First-principles data

1. trigonal GeSSe (space group P3m1), 2D sheet, N = 3 layers: PBEsol+D3(BJ) (remark: doubtful) vacuum work function 5.99 eV
2. tetragonal TaAs(100) surface (space group I4_1md), thickness t = 8.7 Å: TPSS vacuum work function 4.75 eV
3. B11 TiCu(101) surface, thickness t = 11.1 Å: DFT (PBEsol) vacuum work function 4.39 eV
4. Ta2Si, thin (101)-oriented layer, roughly 10 Å in thickness, outermost Si sites occupied by Zr: r2SCAN meta-GGA vacuum work function 3.67 eV
5. AgIn (space group P3m1), (11-20) surface, 9.8 Å film: optB88-vdW vacuum work function 4.08 eV
6. NiAl, thin (110)-oriented layer, roughly 8 Å in thickness, outermost Al sites occupied by Cu: DFT (PBEsol) vacuum work function 4.85 eV
7. 1T-CrTe2, 2D sheet, N = 2 layers: DFT-LDA vacuum work function 5.38 eV
8. Ru2GeSi (space group P21), (100) surface, 4.8 Å film: DFT (PBEsol) vacuum work function 4.61 eV
9. orthorhombic NbMn(010) surface (space group Cmmm), thickness t = 11.1 Å: DFT-LDA (remark: doubtful) vacuum work function 4.28 eV
10. TiAl2 (space group Cmmm), (010) surface, 6.1 Å film: r2SCAN meta-GGA vacuum work function 4.34 eV
11. monoclinic YScInN3(100) surface (space group C2/m), thickness t = 4.9 Å: r2SCAN meta-GGA vacuum work function 3.09 eV
12. monoclinic AgPt3Au2(100) surface (space group C2), thickness t = 9.3 Å: r2SCAN+rVV10 vacuum work function 5.53 eV
13. cubic PbGe(110) surface (space group F-43m), thickness t = 11.4 Å: PBE+D3(BJ) vacuum work function 4.31 eV
14. YMnAl (space group P4/nmm), (100) surface, 8.4 Å film: r2SCAN meta-GGA vacuum work function 3.65 eV
15. Ti5NbN6 (space group C2/m), (100) surface, 9.0 Å film: DFT (PBEsol) vacuum work function 3.32 eV
16. orthorhombic Pb2Si(010) surface (space group Imm2), thickness t = 6.9 Å: MS2 (remark: doubtful: the cells may differ in a second way, such as a distortion that only some of them made, so their differences needn't come from the stated change) vacuum work function 3.87 eV